Calculations on ScCu2 in No. 139 ((001) plane strained biaxially by -0.8%) with PBE yield a lattice strain perpendicular to the (001) planes of 0.776 %.
Calculations on Fe4AsP in No. 99 ((001) plane strained biaxially by +2.4%) with PBEsol yield a lattice strain perpendicular to the (001) planes of -1.702 %.
With PBE, we obtain for HfZr2TiO8 in No. 111 ((001) plane strained biaxially by -1.5%) a lattice strain perpendicular to the (001) planes of 1.312 %.
Calculations on rutile-type CuF2 in No. 136 ((001) plane strained biaxially by -2.4%) with PBEsol yield a lattice strain perpendicular to the (001) planes of 2.969 %.
Calculations on CuSnO2 in P4mm (-1% biaxial strain in the (001) plane) with rev-vdW-DF2 yield a lattice strain perpendicular to the (001) planes of 1.776 %.
With PBEsol, we obtain for Hf2Ti2VN5 in No. 139 ((001) plane strained biaxially by -1%) a lattice strain perpendicular to the (001) planes of 0.426 %.
Calculations on GeSi7 in No. 115 ((001) plane strained biaxially by -3%) with PBE yield a lattice strain perpendicular to the (001) planes of 2.213 %.
With r²SCAN, we obtain for Ge2STe in No. 8 ((001) plane strained biaxially by -2%) a lattice strain perpendicular to the (001) planes of 1.797 %.
Calculations on FePt3 in P4/mmm (+0.75% biaxial strain in the (001) plane) with PBEsol yield a lattice strain perpendicular to the (001) planes of -0.910 %.
Calculations on CuBiOTe in No. 129 ((001) plane strained biaxially by -0.5%) with r²SCAN yield a lattice strain perpendicular to the (001) planes of 0.537 %.
With PBE, we obtain for NaLi2CuTiSe4 in No. 111 ((001) plane strained biaxially by -3%) a lattice strain perpendicular to the (001) planes of 1.991 %.
With r²SCAN, we obtain for Sn2Ge3SSe4 in No. 8 ((001) plane strained biaxially by +0.5%) a lattice strain perpendicular to the (001) planes of -0.433 %.
With PBE, we obtain for GaAlSb2 in No. 115 ((001) plane strained biaxially by -2%) a lattice strain perpendicular to the (001) planes of 1.769 %.
With PBEsol, we obtain for RuPdZnPb in No. 99 ((001) plane strained biaxially by +0.8%) a lattice strain perpendicular to the (001) planes of -0.836 %.
Calculations on HfSn3Se8 in No. 121 ((001) plane strained biaxially by -1.5%) with PBEsol yield a lattice strain perpendicular to the (001) planes of 1.797 %.
With r²SCAN, we obtain for WNi in No. 123 ((001) plane strained biaxially by -0.8%) a lattice strain perpendicular to the (001) planes of 0.963 %.
With r²SCAN, we obtain for tetragonal CaTiO3 in I4/mcm (+1.2% biaxial strain in the (001) plane) a lattice strain perpendicular to the (001) planes of -0.733 %.
With PBEsol, we obtain for MnFe2Ni9 in No. 123 ((001) plane strained biaxially by +1.5%) a lattice strain perpendicular to the (001) planes of -1.711 %.
Calculations on Ta2NbRu3 in No. 123 ((001) plane strained biaxially by -3%) with PBE yield a lattice strain perpendicular to the (001) planes of 3.479 %.
With PBEsol, we obtain for Mn6In2CN in P4/mmm (-0.5% biaxial strain in the (001) plane) a lattice strain perpendicular to the (001) planes of 0.289 %.
Calculations on stannite Cu2HgGeS4 in No. 121 ((001) plane strained biaxially by +2.25%) with r²SCAN yield a lattice strain perpendicular to the (001) planes of -3.010 %.
With PBE+D3(BJ), we obtain for alpha-SnO ((001) plane strained biaxially by +0.8%) a lattice strain perpendicular to the (001) planes of -0.532 %.
Calculations on TaWC2 in No. 123 ((001) plane strained biaxially by +1.5%) with PBEsol yield a lattice strain perpendicular to the (001) planes of -0.495 %.
With PBE, we obtain for EuGa4 in I4/mmm (+4.5% biaxial strain in the (001) plane) a lattice strain perpendicular to the (001) planes of -3.742 %.